First-principles data

According to r2SCAN+rVV10, dimethylaluminum chloride on clean Ti(0001) (adsorbed without dissociation, 0.84/nm²) (remark: the slab's magnetism is unchecked; the slab's magnetism is probably much exaggerated; at best metastable, as a reacted form is lower in r2SCAN+rVV10) has a work function change on adsorption of 0.38 eV and a magnitude of the adsorbate's Hirshfeld spin moment of 0.30 μB.